DFT results

We ran DFT (r2SCAN) on Ca3CuAu6Ge4 (Imm2) and found that its calculated VBM–CBM gap is 0.0 eV.
When Mg6SbAsN2 (Pmma) is calculated with hybrid DFT (HSE06), the calculated VBM–CBM gap is 1.8 eV.
When BaLa2Co2ThO8 (P4/mmm) is calculated with hybrid DFT (HSE06), the calculated VBM–CBM gap is 2.5 eV.
We ran DFT (r2SCAN) on Ba6PdCu (P-31c) and found that its calculated VBM–CBM gap is 0.0 eV.
We ran HSE06+D3 on BiAsS4 (P4/n) and found that its calculated VBM–CBM gap is 1.9 eV.
We ran hybrid DFT (HSE06) on Hf3GaN (Cmcm) and found that its calculated VBM–CBM gap is 0.0 eV.
When Ag2ZnF4 (Fd-3m) is calculated with DFT (r2SCAN), the calculated VBM–CBM gap is 1.4 eV.
When LiMgNiZn3 (C2) is calculated with hybrid DFT (HSE06), the calculated VBM–CBM gap is 0.0 eV.
When BaGeN2 (Cmce) is calculated with hybrid DFT (HSE06), the calculated VBM–CBM gap is 3.4 eV.
We ran hybrid DFT (HSE06) on PbSnS2 (Cm) and found that its calculated VBM–CBM gap is 1.2 eV. Measurements on PbSnS2 (Pnma) find an optical gap of 1.05 eV.
We ran hybrid DFT (HSE06) on LaPaO4 (R-3m) and found that its calculated VBM–CBM gap is 5.0 eV.
We ran hybrid DFT (HSE06) on Zn23Cr7TiSnN32 (Cm) and found that its calculated VBM–CBM gap is 2.0 eV.